Mn2Ti2F15 (C2), (100) surface by r²SCAN+U+rVV10 → γ_surf 0.38 J/m²
(11-20)-oriented InBi3Te6 surface (R3m, rhombohedral) by r²SCAN+rVV10 → γ_surf 0.53 J/m²
(0 0 1)-oriented MnTbSi surface (P4/nmm, tetragonal) by DFT (r2SCAN) → γ_surf 1.03 J/m²
(0 1 0)-oriented CdS2 surface (Pbca, orthorhombic) by r²SCAN+rVV10 → γ_surf 0.49 J/m²
(1 0 -1)-oriented CaTlB5O10 surface (P21/c, monoclinic) by DFT (r2SCAN) → γ_surf 0.90 J/m²
CaCu4Zn5In2 (P4/mbm), (212) surface by DFT (r2SCAN) → γ_surf 1.10 J/m²
(0 0 1)-oriented PdZn10O12 surface (C2/m, monoclinic) by DFT (r2SCAN) → γ_surf 0.73 J/m²
(0 1 -1)-oriented Ga4PtCs6S10 surface (P-1, triclinic) by DFT (r2SCAN) → γ_surf 0.14 J/m²
LaRuInH2 (P63/mmc), (10-12) surface by DFT (r2SCAN) → γ_surf 0.96 J/m²
(0 0 1)-oriented CuSr2LiAs2 surface (Pmmn, orthorhombic) by r²SCAN+rVV10 → γ_surf 0.70 J/m²
(02-21)-oriented Zn3BeCa2P4 surface (P-3m1, trigonal) by DFT (r2SCAN) → γ_surf 0.54 J/m²
LaCdTiNbO7 (Imma), (031) surface by DFT (PBEsol) → γ_surf 0.99 J/m²